Calculated properties

| compound | space group | theory | result |
|---|---|---|---|
| CaHK₃O₈P₂ | C2/m | GW (G₀W₀@r2SCAN) | computed band-gap energy 8.48 eV |
| Fe2PtGa | F-43m | r2SCAN | total DOS at the Fermi energy calculated with SOC 0.48 per eV per atom |
| Au₂CuY₃ | P-3m1 | r2SCAN | maximum ρλ over the transport axes 16.4 ×10⁻¹⁶ Ω m² |
| Ag₄SrZn₂ | I4/mmm | r2SCAN | partial DOS of Sr 4d states at E_F per eV and Sr atom 0.69; partial DOS of Ag 4d states at E_F per eV and Ag atom 0.035; partial DOS of Zn 3d states at E_F per eV and Zn atom 0.006 |
| Co₂O₉Sr₃Ta | C2 | r2SCAN+U | ratio of bulk modulus to shear modulus 1.91; longitudinal sound velocity 6.16 km/s; shear wave velocity 3.42 km/s; average sound velocity 3.81 km/s; θ_D 494 K; minimum lattice thermal conductivity 1.4 W/mK |
| AuCuY₂ | P2₁/m | r2SCAN | perceptual lightness L* 81; a* value -1; CIELAB b* (+ yellow, − blue) 16; colour coordinate C* (CIELAB) 16 |
| C₁₀H₉O₃N₂Cl·H₂O | P1 | HSE06 | computed smallest valence-to-conduction band separation at the same k-point 3.78 eV; bandgap calculated with spin–orbit coupling (SOC) 3.78 eV |
| LiAc2NbO6 | P21/c | r2SCAN | average electron effective mass 2.10 m_0 |
| N₄Na₂UZr | P2/m | r2SCAN with spin–orbit coupling | magnitude of the valence-band spin splitting 0.00 meV; linear-in-k valence-band spin-splitting parameter 0.00 eV Å; conduction-band spin splitting Δ_c 0.00 meV; conduction-band spin-splitting constant α 0.00 eV Å |
| Ag3Hf2F14 | P-1 | HSE06 | computed band-gap energy 2.89 eV |
| Ni₄Pt₅Rh | P4/mmm | r2SCAN | abs. cross section per particle volume (small sphere in water, 400–700 nm) 12 μm²/μm³; abs. cross section per particle volume (small sphere in water, 700–1350 nm) 2.8 μm²/μm³ |
| Br₂I₄Rb₂Tc | C2/m | r2SCAN+rVV10 | mean atomic volume 36.7 A^3/atom |